First-principles data

According to HSE, N on O's site near the interface of amorphous Al2O3 on amorphous InGa3Zn2O8 (0.7 Å into the amorphous Al2O3 from interface 1, at a site bonded to 3 Al) (remark: one site in one model) has a spin-only total magnetic moment of the supercell, charge state +2 of 1 μ_B, a d_min of the N atom (bond to O, q = +2) of 1.374 angstrom, an IAO charge of the N atom, charge state +2 of -0.28 e and a largest local magnetic moment by Hirshfeld analysis, on N, charge state +2 of 0.62 μ_B. At the r²SCAN on HSE06 geometries level, the O–B complex (O_N–B_Si) in Si2N2O (Cmc21) (charge +1, spin 1/2, about C1 symmetry, nucleus: B with 1 O at 1.35 Å and 2 N at 1.44 to 1.55 Å, part of the defect, 1.55 Å from the atom with the most spin) shows a nuclear quadrupole coupling constant of ¹¹B of 3.53 MHz and a ∫(ρ↑ − ρ↓) dV over the atom's Voronoi cell of -0.012 electrons. At the r²SCAN level, wurtzite Al0.67Sc0.33N with Zn on 8.33% of the cation sites and O on 8.33% of the anion sites (stress-free, one quasi-random Al28Sc16Zn4N44O4 cell, uniform polarization reversal through the layered hexagonal structure) (remark: the same calculation in r2SCAN+rVV10 missed its lab check; real films switch at far lower fields) shows an intrinsic coercive field from max. dE/dP along the path, forward switching of 13.2 MV/cm and an intrinsic switching field from the maximum slope of the energy path, backward of 12.3 MV/cm. At the collision-limit rate theory on r²SCAN-D4//ωB97X-D3(BJ) level, the gas-phase protolysis Hf(NH2)3I + NH3 → Hf(NH2)4 + HI (remark: the same calculation in ωB97M-V missed its lab check on rates; no saddle was found, and the real rate may be far lower) shows a log10 rate constant (upper bound, cm3 molecule-1 s-1, 100 °C, high-P limit) of -23.4, a log10 rate constant (upper bound, cm3 molecule-1 s-1, 200 °C, high-P limit) of -20.3, a log10 rate constant (upper bound, cm3 molecule-1 s-1, 300 °C, high-P limit) of -18.3 and a log10 rate constant (upper bound, cm3 molecule-1 s-1, 400 °C, high-P limit) of -16.8. At the HSE06 on r²SCAN geometries level, an ordered alloy with S on 1 of 8 P sites in InP (F-43m) (neutral In8P7S cell of symmetry F-43m, in tension along [111], other stresses relaxed) (remark: on a coarse k-mesh that may miss the band edges) shows a bandgap between the highest occupied and lowest unoccupied states at the maximum of the r2SCAN stress–strain curve (zero if the guest species contributes free carriers) of 0.00 eV. According to transition-state theory on PBEsol with r²SCAN+rVV10's prefactor, a single Mn adatom on Cu(110) under 3% of biaxial compression (remark: not checked against measurements; only a scale, as the barrier is under 3 kT) has a surface-diffusion hop rate per path, lowest-barrier direction, 400 °C of 1e+11 s⁻¹. According to HSE, Ce substituting for Ba in tetragonal BaTiO3 (P4mm) (remark: the perfect host is probably unstable at 0 K; a further charge may be stable; not checked against measurements) has a highest stable defect charge state of 2 e and a lowest charge state that is stable of 0.00 e. At the DD-RSH-CAM level, Ca substituting for Ge in argutite (GeO2) shows a photoluminescence linewidth at 300 K for recombination of a conduction-band electron with the defect in charge state -1 of 0.79 eV. At the rev-vdW-DF2 level, the dissociation of adsorbed CHOH into adsorbed COH and H on the Al/Ru-terminated RuAl(110) surface (remark: the saddle is mainly another motion than the bond's breaking) shows a d(C–H) at the transition state for the bond being cleaved of 1.14 angstrom, a modulus of the imaginary harmonic frequency of the transition structure on a rigid slab of 238 cm⁻¹, a net adsorbate charge at the transition state from Bader analysis of -0.51 e and a ZPE correction to the forward barrier of -0.05 eV. According to rev-vdW-DF2, an adsorbed Mn5 cluster on otherwise adsorbate-free wurtzite ZnO(10-10) (lowest-energy structure found, unreacted with the surface) (remark: the same calculation in r2SCAN+rVV10 missed its lab check; rests on an intact structure that is metastable against reacting with the surface; the flat form isn't level) has a fragmentation energy into adsorbed clusters of 3 and 2 atoms of 0.28 eV. According to ωB97M-V/SMD//B3LYP-D4, the transition state in the aqueous oxidation of the Si-H bond of SiH(SiH3)2-H (a cluster model of silicon) by HOCl (3 further explicit waters, etchant at 1 mol/L, one-step oxidation; at this point: Si-O forms, H-O forms, Si-H breaks, O-Cl breaks and H transfer) has a WBI of the Si–H bond to the leaving group of 0.62, an intrinsic atomic orbital partial charge on the central silicon atom of 0.51 e, an IAO partial charge of the leaving hydrogen atom of -0.10 e and a WBI of the forming Si–O bond of 0.45. According to r²SCAN+rVV10, the reaction O-H* + O-SiH2(NEt2)* → (O)2SiH2* + HNEt2 (later ligand exchange; following O-H* + SiH2(NEt2)2 → O-SiH2(NEt2)* + HNEt2; the grafted Si is bonded to one O of the surface) on hydroxylated HfO2(-111) of the monoclinic phase, with 2.3 terminal and 2.3 bridging OH groups per nm² (A_cell = 1.31 nm²) (remark: other bonds change too) has a ZPVE correction to the barrier of -0.11 eV and a zero-point vibrational energy correction to the reaction energy with the products separated of -0.03 eV. At the r²SCAN level, C substituting for O in HfZrO4 (Pc) (O site, 2 Hf + 2 Zr neighbours at a mean 2.19 Å, net moment 0 μB at charge +4 and 1 μB at charge +3, metastable form at charge +4) (remark: it has rearranged away from the named sites) shows a generalized coordinate change ΔQ, charge states +4/+3 of 2.91 amu^½ Å and a largest atom displacement on changing charge state, +4/+3 of 0.19 angstrom. At the HSE06 ΔSCF on r²SCAN+rVV10 geometries level, an N atom (bonded to 2 C and Hf; one of 3 alike) of intact adsorbed Hf(NMe2)4 on Si0.5Ge0.5(100)-(2×1) with the dangling bond of every dimer atom saturated by one Cl (adsorbate coverage of 0.82 per nm²) (remark: not checked against measurements; one random arrangement of the alloy; at best metastable, as a reacted form is lower) shows a ΔE_B(N 1s) vs. N bonded to 2 C and 1 Hf in Hf(NMe2)4(g) of 0.19 eV. At the r²SCAN level, an O atom (bonded to 1 In and 2 Ga; 2.16 Å from the defect) at interstitial H (charge -1; as a hydroxyl; nearest metals In at 2.6 Å, Ga at 2.7 Å, In at 2.8 Å, Ga at 2.8 Å and In at 2.8 Å) in a-In–Ga–Zn–O with cation ratio In:Ga:Zn = 2:2:1 (remark: not checked against measurements; a learned potential made the glass; metals trap two of the electrons, and in HSE06 such forms are almost never as stable as charge +1; includes a lasting rearrangement of the glass; without the cell's charged background, about 0.2 eV higher per unit of positive charge; with the core hole its sign may differ) shows an initial-state O 1s core-level binding energy shift relative to the O average in the defect-free film of -0.05 eV and a ΔE_B(O 1s, initial state) with respect to the same site in the defect-free cell of 0.12 eV. According to r²SCAN, an O atom (bonded to 1 In, 1 Ga and 1 Zn; 3.54 Å from the defect) at an O vacancy holding one H (charge +1; as H on metal; the missing O was bonded to 1 In, 1 Ga and 1 Zn; nearest metals Ga at 2.1 Å, Zn at 2.1 Å, In at 2.7 Å, Ga at 2.7 Å and Zn at 3.1 Å) in amorphous In-Ga-Zn oxide (In:Ga:Zn = 1:4:1) (remark: not checked against measurements; a learned potential made the glass; without the cell's charged background, about 0.2 eV higher per unit of positive charge; with the core hole its sign may differ) has an initial-state O 1s core-level binding energy shift relative to the O average in the defect-free film of 0.10 eV and a ΔE_B(O 1s, initial state) with respect to the same site in the defect-free cell of 0.12 eV. At the RPBE//r²SCAN+rVV10 level, the reaction O-AlMe(OiPr)* + H2O2 → O-Al(OMe)(OiPr)* + H2O (oxidant's insertion; following O-H* + AlMe2(OiPr) → O-AlMe(OiPr)* + CH4; the grafted Al is bonded to one O and one OH of the surface) on (0001)-oriented α-Al2O3 with a hydroxylated surface, 15.3 bridge-bonded OH per nm² (in-plane supercell area 1.37 nm²) (remark: not checked against measurements) shows an E_a from the adsorbed state of 0.58 eV, a transition state energy with respect to the isolated reactants of 0.23 eV, a reverse barrier from the adsorbed products of 4.00 eV and an overall activation energy, largest rise from any state to a later one, with desorption included of 0.58 eV. At the r²SCAN level, a Ga atom (bonded to 5 O; 2.59 Å from the defect) at interstitial H (charge -1; as a hydroxyl; nearest metals Ga at 2.4 Å, Ga at 2.5 Å, Ga at 2.6 Å, Ga at 2.6 Å and Ga at 2.9 Å) in a-Ga2O3 (remark: not checked against measurements; a learned potential made the glass; metals trap two of the electrons; includes a lasting rearrangement of the glass; without the cell's charged background, about 0.2 eV higher per unit of positive charge; with the core hole its sign may differ) shows an initial-state Ga 1s core-level binding energy shift relative to the Ga average in the defect-free film of 0.05 eV and a ΔE_B(Ga 1s, initial state) with respect to the same site in the defect-free cell of -0.23 eV. According to GGA-PBEsol, perovskite BaTiO3 with 2 Ba replaced by Y and 2 Ti by Al in a supercell of 8 formula units (a single stress-free quasirandom cell with Cm symmetry, pseudocubic lattice constants a ≤ b ≤ c) (remark: the same calculation in r2SCAN+rVV10 missed its lab check; the cell is polar, so this may be a frozen ferroelectric's response; its symmetry isn't settled) has a soft-mode frequency (E ∥ a) of 101 cm⁻¹, a soft-mode frequency along the b axis of 101 cm⁻¹, a soft phonon frequency for polarization along c of 90 cm⁻¹, a soft-mode share of the a-axis lattice permittivity of 0.17, a fraction of the b-axis ionic permittivity due to the soft mode of 0.17 and a soft-mode fraction of the ionic dielectric constant along c of 0.13. According to HSE, Ru substituting for Al in InAl3As4 (P-43m) (ordered alloy) has a zero-phonon energy for hole capture at a centre of charge -1 of 1.40 eV, a Franck-Condon shift d_FC for capture of a hole by a center of charge -1 of 0.20 eV, a mean phonon energy of the q → q + 1 hole-capture transition with q = -1 of 27 meV, a lower bound on the HR factor for hole capture at charge -1 of 7.5, a crossing-point barrier for nonradiative multiphonon hole capture by the center in charge state -1 of 1.80 eV and a PL peak position for radiative hole capture by the -1 charge state of 1.20 eV. At the DD-PBE0 on HSE06 geometries level, Al on Si's site next to interstitial H in ZrSiO4 (I41/amd) (charge -1, spin 1/2, about C1 symmetry, nucleus: O with 1 H at 0.98 Å, 1 Al at 1.78 Å and 2 Zr at 2.25 to 2.35 Å, 2.25 Å from the atom with the most spin) (remark: this charge is never the stable one) shows an isotropic ¹⁷O hyperfine constant A_iso of 4.19 MHz, an axial component of the ¹⁷O hyperfine tensor, (A∥ − A_iso)/2 of -1.28 MHz, a ¹⁷O quadrupolar coupling constant C_Q of -6.29 MHz and a ∫(ρ↑ − ρ↓) dV over the atom's Voronoi cell of 0.029 electrons. At the r²SCAN+rVV10 level, an isolated Mo atom adsorbed on Ru(0001) covered by two pseudomorphic W overlayers (remark: the added element's arrangement is assumed) shows an adatom–W bond length (shortest) at the lowest-barrier diffusion transition state of 2.44 angstrom, a transition-state height above the clean surface's topmost atom, for the lowest-barrier hop of 1.78 angstrom, a Bader partial charge at the lowest-barrier hop's transition state of 0.01 e and a magnitude of the adatom's Hirshfeld spin moment at the transition state of the lowest-barrier hop of 0.00 μ_B. At the LAK on r²SCAN geometries level, a Ga atom (bonded to 4 O at 1.82 to 1.89 Å) (the lower in coupling of 2 such) in amorphous Ga-Zn mixed oxide with a molar Ga-to-Zn ratio of 1:1 (melt-quench model no. 6, without defects) (remark: such values missed their lab check; a learned potential made the glass) shows a ⁷¹Ga quadrupole coupling constant (C_Q) of 14.7 MHz. According to LAK ΔSCF on r²SCAN geometries, an O atom (neighbours Ga at 1.82 Å (which has 4 O), Ga at 1.96 Å (3 O), In at 2.10 Å (5 O); 2.35 Å from the defect) at an O vacancy (charge 0; the missing O was bonded to 1 In and 2 Ga; nearest metals Ga at 1.5 Å, In at 1.9 Å, Ga at 2.4 Å, In at 3.2 Å and Ga at 3.6 Å) in amorphous In-Ga mixed oxide with a molar In-to-Ga ratio of 1:2 (remark: not checked against measurements; a learned potential made the glass) has a ΔBE(O 1s) relative to the O mean in the defect-free film of 0.42 eV.